Calculations on the Mn_Sn defect in chalcopyrite zinc tin antimonide (10% Mn doping) with PBEsol (remark: doubtful: the moment doesn't fit the electron count, so bands are partly filled on this k-mesh) yield a net spin moment of the cell of 3.789 μB and a largest spin moment on one atom of 3.791 μB.